First-principles data

[r2SCAN] Sc2TiTaN4 (space group P2/m): electron occupation of the 2p subshell per nitrogen atom = 4.2, N 2p-band center vs. EF (occupied states) = -5.26 eV